First-principles data

Compound & Symmetry & experiment & Theory & Result \\
\hline
perovskite CdVO3 & Pnma & - & r2SCAN meta-GGA & mass density 6.65 g/cm^3; E_compound − E_competing phases 44 meV per atom; cohesive energy of the solid 4.94 eV per atom; electronic DOS g(E_F) 0.26 per eV per atom \\
Cr23C6-type B6Fe23 & Fm-3m & density 7.38 g/cm³ (cubic) & r2SCAN meta-GGA & mass density 7.39 g/cm^3; E_compound − E_competing phases 33 meV per atom; cohesive energy of the solid 5.10 eV per atom; electronic DOS g(E_F) 0.51 per eV per atom \\
InTe8V4 & C2/m & - & r²SCAN+rVV10 & mass density 6.34 g/cm^3; E_compound − E_competing phases 51 meV per atom; cohesive energy of the solid 3.76 eV per atom; electronic DOS g(E_F) 0.26 per eV per atom \\
Chevrel-phase AgMo6S8 & - & - & r2SCAN meta-GGA & mass density 5.69 g/cm^3; E_compound − E_competing phases 31 meV per atom; cohesive energy of the solid 4.77 eV per atom; electronic DOS g(E_F) 0.53 per eV per atom \\
CdPd15Th4 & P4/mmm & - & r2SCAN meta-GGA & mass density 12.19 g/cm^3; E_compound − E_competing phases 1 meV per atom; cohesive energy of the solid 5.16 eV per atom; electronic DOS g(E_F) 0.16 per eV per atom \\
Ag3Cu3P2S8 & P1 & - & r2SCAN meta-GGA & mass density 4.50 g/cm^3; E_compound − E_competing phases 6 meV per atom; cohesive energy of the solid 3.48 eV per atom \\
ClCo2Lu2 & P63/mmc & - & DFT (PBEsol) & mass density 8.81 g/cm^3; E_compound − E_competing phases 40 meV per atom; electronic DOS g(E_F) 0.86 per eV per atom \\
alpha-As2Te3 & C2/m & density 6 g/cm³ (300 K), cohesive energy 2.64 eV per atom (heats of formation) & r²SCAN+rVV10 & mass density 6.03 g/cm^3; E_compound − E_competing phases -8 meV per atom; cohesive energy of the solid 2.72 eV per atom \\